At the r²SCAN level, an O atom (bonded to 2 In and 1 Ga; 3.79 Å from the defect) at interstitial H (charge -1; as H on metal; nearest metals In at 1.8 Å, Ga at 3.0 Å, Ga at 3.0 Å, In at 3.0 Å and Zn at 3.1 Å) in underdense amorphous InGaZnO4 of density 4.75 g/cm³ (remark: not checked against measurements; a learned potential made the glass; usually not the lowest form at this charge; without the cell's charged background, about 0.2 eV higher per unit of positive charge; with the core hole its sign may differ) shows an initial-state O 1s core-level binding energy shift relative to the O average in the defect-free film of -0.15 eV and an O 1s binding energy shift without final-state effects, relative to the same atom in the absence of the defect of -0.04 eV.